Computed values

| formula | system | method | minimum adsorbate–surface I–Ru distance [angstrom] |
|---|---|---|---|
| atomic I on I-precovered Ru(0001) (5.9 I/nm²) | supercell area of 1.02 nm² | rev-vdW-DF2 | 2.66 |